We ran PET-OMat-S (machine-learned potential) on TlHBr [Immm] and found that its lowest optical phonon frequency at Γ (imaginary shown as negative) is -188.3 cm^-1.